Task: estimate the PBEsol result for K2In2As2O in C2/m, monoclinic (remark: doubtful).
Answer: mean electronic relative permittivity 7.962 and long-wavelength refractive index (mean over directions) 2.822

Q: What does AM05 give for ordered Zr2NTe0.5Se0.5 in P-6m2, hexagonal?
A: The density of states within about 0.2 eV of the Fermi level is 0.425 states/eV per atom.

Q: What does HSE06+D3 give for CdSe in P3221, trigonal (remark: doubtful)?
A: The highest zone-centre vibration of the computed cell is 202.7 cm⁻¹.

Q: What does MACE-MPA-0 (machine-learned potential) give for LaY3O in P4/mmm, tetragonal?
A: The elastic Debye temperature is 296.2 K.

Q: What does rev-vdW-DF2 give for Sn3SiGe4 in Amm2?
A: The volume is 28 Å³/atom.

Q: What does PBEsol give for CaNiCuSi2 in I-4m2, tetragonal?
A: The lowest optical phonon at the zone centre (negative if imaginary) is 117.2 cm⁻¹.

Q: What does PBEsol give for ordered BaSrTiTe3.5Se0.5 in P1, triclinic (under 6 GPa)?
A: The lattice constant a is 6.821 Å, the lattice constant b is 6.449 Å, the lattice constant c is 9.856 Å, the density is 6.266 g/cm³, the mean distance to the nearest neighbour is 2.700 Å and the shortest distance from Te to its first shell of neighbours is 2.512 Å.

Q: What does PBEsol give for Zr2MoPd in P4/mmm, tetragonal?
A: The resistivity at 300 K is 23 μΩ cm.

As measured, ZnSiO3 (R-3) has a = 4.746, c = 13.757 Å (ilmenite) and a density of 5.253 g/cm³ (ilmenite, X-ray density, powder X-ray diffraction).
Q: What does r2SCAN give for ZnSiO3 ilmenite?
A: The lattice constant a is 4.748 Å, the lattice constant c is 13.77 Å, the density is 5.242 g/cm³ and the mean distance to the nearest neighbour is 1.811 Å.

Task: estimate the PET-MAD-S 1.6 (machine-learned potential) result for W2CSi in Pmc21, orthorhombic.
Answer: formation energy 0.3 eV/atom

Task: estimate the PBEsol result for Nb2TiAu2 in I4/mmm, tetragonal.
Answer: formation energy -0.2 eV/atom

Q: What does PET-OMat-S (machine-learned potential) give for ordered Sn0.25Ge0.5Si0.25O2 in C2/m, monoclinic?
A: The lowest optical phonon at the zone centre (negative if imaginary) is 149.7 cm⁻¹, the mean lattice thermal conductivity at 300 K is 11.98 W/(m K) and the mean lattice thermal conductivity at 300 K with a single isotope of each element is 12.24 W/(m K).

Q: What does HSE06 give for ordered Al0.25In0.75N in Pm-3m, cubic?
A: The volume is 12 Å³/atom.

Task: estimate the r2SCAN result for MnIn in P6/mmm (+1% uniaxial strain along [11-20]).
Answer: volume 21 Å³/atom

Task: estimate the r2SCAN result for Ga4Al2P3As3 in P-4m2, tetragonal (uniaxially strained by +3% along [100]).
Answer: static dielectric constant 12

Task: estimate the PET-OMat-S+D3(BJ) (machine-learned potential) result for ordered Al0.5Ga0.5As0.75Sb0.25 in Amm2, orthorhombic.
Answer: shear modulus (Hill average) 35.97 GPa, Young's modulus (Hill average) 90.87 GPa, highest zone-centre vibration of the computed cell 367.9 cm⁻¹, Poisson's ratio (Hill average) 0.263, Vickers hardness (empirical estimate) 5.431 GPa and longitudinal speed of sound in a polycrystal 4.932 km/s

Q: What does MACE-MPA-0 (machine-learned potential) give for Ga3NPSb in P3m1, trigonal?
A: The lowest optical phonon at the zone centre (negative if imaginary) is 40.87 cm⁻¹.

Task: estimate the r2SCAN result for MgAuAl in Cmcm, orthorhombic.
Answer: resistivity at 300 K 14 μΩ cm

Task: estimate the PET-OMat-S (machine-learned potential) result for MgZnSeTe in Cc.
Answer: bulk modulus 43 GPa

Q: What does PBEsol give for β-MoNi4 (biaxial ε_∥ = -3%, (001) plane)?
A: The lowest optical phonon at the zone centre (negative if imaginary) is 212.5 cm⁻¹.

Task: estimate the PBEsol result for HfNi3Zn4 in I4/mmm, tetragonal.
Answer: volume 13 Å³/atom

As measured, unstrained MnNi3 (Cu3Au type (L1_2), Pm-3m) has a saturation moment per atom of 1.02 μB.
Task: estimate the PBEsol result for L12 MnNi3 in Pm-3m (-2% uniaxial strain along [110]).
Answer: magnetic moment 1.1 μB/atom

Q: What does PBEsol give for FePdPt2 in P4/mmm (+1.5% uniaxial strain along [110])?
A: The density of states within about 0.2 eV of the Fermi level is 1.069 states/eV per atom, the mean Fermi velocity is 2.836 10⁵ m/s, the largest spin moment on one atom is 3.256 μB, the energy relative to the unstrained cell is 2.682 meV/atom and the uniaxial stress, positive in tension is 3.693 GPa.

Task: estimate the HSE06 result for Ba4Ra2As3I3 in P-1, triclinic.
Answer: mean distance from Ba to its 3 nearest neighbours 3.271 Å

Q: What does r2SCAN give for OsGa3 in P42/mnm (+2.4% biaxial strain in the (001) plane, other dimensions held)?
A: The energy relative to the unstrained cell is 20.22 meV/atom and the mean in-plane stress, positive in tension is 7.136 GPa.

Task: estimate the HLE17 result for ordered HfSn0.5Ge0.5O4 in C222, orthorhombic.
Answer: electron effective mass 0.57 m_e

Q: What does PBEsol give for Cu2HgSiS4 in I-42m, tetragonal (remark: without LO-TO splitting)?
A: The highest zone-center phonon is 500 cm-1.

Q: What does rev-vdW-DF2 give for ordered Ba0.75Sr0.25IBr in Pm, monoclinic?
A: The electron effective mass is 0.52 m_e.

Task: estimate the WC result for Pt6CdAg3 in Pm, monoclinic (+2.25% (010) biaxial strain, out-of-plane dimension fixed).
Answer: density of states within about 0.2 eV of the Fermi level 0.675 states/eV per atom

Q: What does optPBE-vdW give for ZrTa2C in Cmmm, orthorhombic (biaxial ε_∥ = +1%, (001) plane)?
A: The calculated band gap is 0.0 eV.

Q: What does PET-OMat-S (machine-learned potential) give for ordered Hg0.25Cd0.75Se0.5Te0.5 in Cmm2, orthorhombic?
A: The formation energy is -0.4 eV/atom.

Task: estimate the r2SCAN result for GaAl2P3 in Immm, orthorhombic.
Answer: volume 16 Å³/atom